r2SCAN0 gives Nb2InScO8 in P2 (remark: doubtful: it includes the strain energy of another functional's geometry) an energy of mixing from InNbO4 and ScNbO4 in the P2/c structure of 3.120 meV/atom.